Calculated properties

At the r2SCAN meta-GGA level, OsAg$_3$Br$_2$F$_6$ (#12) shows a F 2p electron count per atom (filled states) of 5.5 and a normalized first moment of the occupied F 2p projected density of states about the VBM of -5.13 eV.